Simulation summary

Formula & Space group & Functional & Formation energy from the elements [eV/atom] \\
\hline
Ga4P2AsSb & P3m1 & optB88-vdW & -0.27 \\